Calculated properties

| formula | space group | system | theory | remark | result |
|---|---|---|---|---|---|
| WMoAl10 | P312 | +2% biaxial strain in the (0001) plane, other dimensions held | PBEsol | - | N(E) within ~0.4 eV of EF 0.205 states/eV per atom; strain energy per atom 11.12 meV atom⁻¹; avg. in-plane stress (+ = tension) 5.630 GPa |
| Ga5AlN5P | P3m1 | at 8 GPa | PBEsol | - | N(E) within ~0.4 eV of EF 0.057 states/eV per atom |
| MgAg6P4 | P-6m2 | - | r2SCAN | - | N(E) within ~0.4 eV of EF 0.307 states/eV per atom |
| Nb4AlC3 | P63/mmc | - | LDA | - | N(E) within ~0.4 eV of EF 0.296 states/eV per atom |
| NbW3Se8 | Imm2 | -1% biaxial strain parallel to (010) | GFN1-xTB (tight binding) | - | N(E) within ~0.4 eV of EF 0.310 states/eV per atom; strain energy per atom 2.072 meV atom⁻¹; avg. in-plane stress (+ = tension) -1.799 GPa |
| Pd2Si | Pnnm | - | r2SCAN | - | N(E) within ~0.4 eV of EF 0.410 states/eV per atom |
| TaW2MoS8 | Pmm2 | -1% uniaxial strain along [100] | r2SCAN+rVV10 | - | N(E) within ~0.4 eV of EF 0.248 states/eV per atom; strain energy per atom 1.361 meV atom⁻¹; applied uniaxial stress (σ > 0 for tension) -2.304 GPa |
| Si7C | C2/m | - | WC | - | N(E) within ~0.4 eV of EF 0.089 states/eV per atom |
| W2Re2SSe7 | P3m1 | on the lattice of W2Sn2SSe7 | LDA | - | N(E) within ~0.4 eV of EF 0.403 states/eV per atom |
| LiNbO2 | P3m1 | - | LDA | - | N(E) within ~0.4 eV of EF 0.265 states/eV per atom |
| thorium dodecaboride | Fm-3m | ε_biax = +2.4% in the (111) plane, all other strains zero | LDA | - | N(E) within ~0.4 eV of EF 0.135 states/eV per atom; strain energy per atom 18.35 meV atom⁻¹; avg. in-plane stress (+ = tension) 14.28 GPa |
| orthorhombic lanthanum titanium trioxide | - | - | WC | doubtful: the average over energy may be far from the value at the Fermi level itself, and can even change the other way | N(E) within ~0.4 eV of EF 0.429 states/eV per atom |